## a-SiO2 slab with 4.1 surface OH per nm², reaction O-H* + Hf(NMe2)4 → O-Hf(NMe2)3* + HNMe2 (Hf(NMe2)4 = tetrakis(dimethylamido)hafnium) at a full inhibitor layer of butyltrihydroxysilane (bound by Si(nBu)(OH)3 + H* → SiC4H11O2* + H2O; 2.8 per nm²), lateral cell area: 1.45 nm²
r2SCAN+rVV10 results
remark: not checked against measurements; one patch of a glass that a learned potential made; the separated products may be too high; the slab has a lower form
reaction energy (from the separated reactants to the separated products): -0.93 eV